DFT results

compound	space group	system	theory	remark	result
intermetallic Ta$_4$W$_4$Mo$_3$	C2/m	-	r²SCAN	-	DOS within ~0.4 eV of E$_F$ 0.526 states/eV per atom
NbW5Mo2	I4/mmm	neutral Mo-on-Nb antisite, 32-atom cell, from the pure elements	r²SCAN	-	defect formation enthalpy ΔH$_f$ 0.2 eV
copper gallium bromide (CuGaBr$_4$)	I$\bar{4}$	neutral Ga$_\text{Cu}$, 30-atom cell	HSE06	-	calculated largest energy gap near the Fermi level 3.519 eV; calculated HOMO-LUMO energy gap ΔE$_{HL}$ 3.519 eV
BaIrGaO6	P312	neutral H interstitial, 27-atom cell	r²SCAN	-	DOS within ~0.4 eV of E$_F$ 0.497 states/eV per atom
NiPd3Cu8Si4	Immm	-	r²SCAN	-	cell volume per atom 12 A^3/atom
magnesium cadmium zinc selenide (MgCdZnSe$_3$)	Imm2	neutral V$_\text{Cd}$, 30-atom cell	LDA	doubtful: the moment doesn't fit the electron count, so bands are partly filled on this k-mesh	net μ$_{spin}$ per cell 1.242 Bohr magnetons; largest local magnetic moment (spin contribution) 0.091 Bohr magnetons
lead cadmium zinc selenide (PbCd$_2$ZnSe$_4$)	Cm	(010) surface, 4.2 Å film	PET-MAD-S 1.6 (machine-learned potential)	-	surface energy per unit area 0.2 J m-2
scandium zinc silicide (Sc$_4$Zn$_3$Si)	R$\bar{3}$m	neutral V$_\text{Zn}$ (next to 8 Sc and 6 Zn), 32-atom cell	PBEsol	-	DOS within ~0.4 eV of E$_F$ 0.781 states/eV per atom